cubic Rh (Fm-3m), Ag impurity on the (111) surface, vicinal (332) face without reconstruction, 12.3 Å terraces separated by close-packed B ledges (triangular microfacets), one Ag solute per 8.0 Å of ledge, replacing an outermost-layer Rh atom at the centre of the terrace by DFT-PBEsol (remark: converged only to about 0.04 eV) → work-function shift Δφ with respect to the clean surface 0.00 eV
rutile (TiO<sub>2</sub>), tungsten at the titanium position, charge 0, spin 1, about Cs symmetry, nucleus: O with 2 Ti at 1.95 to 2.00 Å and 1 W at 1.99 Å, 4.6 Å from the atom with the most spin, mean of 2 alike by DFT-HSE06 → ¹⁷O isotropic hyperfine coupling constant 1.54 MHz, anisotropic part b of the ¹⁷O hyperfine interaction (A∥ = a<sub>iso</sub> + 2b) -3.13 MHz, Voronoi spin population of the atom 0.044 electrons, l = 1 component of the spin population in the atom's PAW sphere 0.011 electrons
gas-phase ion-pair formation e⁻ + Si(NiPr2) → Si⁻ + NiPr2⁺ (rearranged) + e⁻ by CCSD(T)//ωB97X-D3(BJ) (remark: not checked against measurements) → thermochemical threshold E<sub>th</sub>(0 K) 7.16 eV
chlorinated alpha-Al<sub>2</sub>O<sub>3</sub> (0001) with 5.1 terminal Cl per nm² plus 5.1 bridging OH per nm², surface O atom (bonded to 3 Al, and to Al of the adsorbate; 2.7 Å below the adsorbate-free surface's top heavy atom) beside the adsorbed product of the step O-H* + AlMe2(OiPr) → O-AlMe(OiPr)* + CH4, areal coverage of 0.73 per square nanometer by r2SCAN+rVV10 (remark: the product may have lower forms) → smallest bond length d(O–Al) 1.81 Å, largest bond length d(O–Al) 1.96 Å, O–Al(ads) bond length 2.20 Å
interstitial H near the Si(001)/HfSiO<sub>4</sub> interface, 7.9 Å into the Si from interface 2, the lower (001) face of Si against HfSiO4, bonded to 2 Si at charge +1, bonded to 1 Si at charge -1, Fermi level at the VBM of Si, against H2 molecules by DFT-r2SCAN (remark: one site in one model; not checked against measurements) → formation energy for a defect charge of +1 1.07 eV, formation energy for a defect charge of 0 1.60 eV, formation energy for a defect charge of -1 2.18 eV
GaN, complex formed by boron at the gallium position and a nitrogen interstitial, defect charge +3, Cs point symmetry by HSE06 at r2SCAN's lattice → mean N–N distance (defect N to 2 neighbours) 1.305 Å, average B–N bond length over 3 bonds to the defect B 1.462 Å
hydrolytic cleavage of the silicon–oxygen bond of the SiO<sub>2</sub> model compound Si(OSiH<sub>3</sub>)F<sub>2</sub>-OSiH<sub>3</sub> by H<sub>3</sub>O⁺ in aqueous acid, no further explicit solvent waters, etchant at 1 M, associative pathway by r2SCAN-D4/SMD//B3LYP-D4 (remark: this method missed its lab check; the change with temperature is unreliable; with so few waters the barrier may be far off) → common logarithm of the transition-state theory (TST) rate per bond per second in 1 molar etchant at 80 °C -3.9, common logarithm of the transition-state theory (TST) rate per bond per second in 1 molar etchant at 160 °C -2.0
AlN(10-10) surface with each top-layer Al capped by one NH<sub>2</sub> and each top-layer N by one H, band of the antisymmetric Mo-O stretch of O bonded to Mo (mixed with the twist of NH2 bonded to Al and Mo; one mode per cell) at the reacting site after the step N-H* + MoO2Cl2 → N-MoO2Cl* + HCl, 0.9 nm² supercell by DFT-PBEsol (remark: not checked against measurements; the product may have lower forms; rough, from few k-points) → infrared intensity per cell, sum of the two in-plane polarizations 310 km/mol